DFT results

crystal	space group	theory	density of states at the Fermi energy [per eV per atom]
Mg-Rh-Al compound MgRhAl11	#12	DFT (r2SCAN)	0.38
Y6In2CO	#225	DFT (r2SCAN)	0.41
Ba-Pd-Cu-Zn compound Ba2PdCuZn6	#225	DFT (r2SCAN)	0.56
barium cobalt platinum nitride Ba2CoPtN	#123	DFT (r2SCAN)	0.18
scandium iron silicide ScFeSi2	#64	DFT (r2SCAN)	0.40
yttrium rhodium phosphide YRh3P2	#12	DFT (r2SCAN)	0.28
nickel titanium silicide Ni2TiSi	#194	DFT (r2SCAN)	0.74
Mg-Mn-Au compound Mg5MnAu6	#71	DFT (r2SCAN)	0.29
Ag-Au-Zn compound Ag6Au2Zn	#12	DFT (r2SCAN)	0.25
Fe-Ni-Ir compound Fe2NiIr5	#139	DFT (r2SCAN)	0.80
Sr-Cu-Sn compound SrCuSn2	#63	DFT (r2SCAN)	0.33
Sr-Ag-Sn compound Sr2AgSn3	#69	DFT (r2SCAN)	0.24
Sc3Cu2Cd	P4/mmm	DFT (r2SCAN)	0.64
Ni2VS4	Imma	DFT (r2SCAN)	0.30
Zr-Ru-In compound Zr3Ru4In	#166	DFT (r2SCAN)	0.45
shandite-type Rh3Tl2S2	-	DFT (r2SCAN)	0.58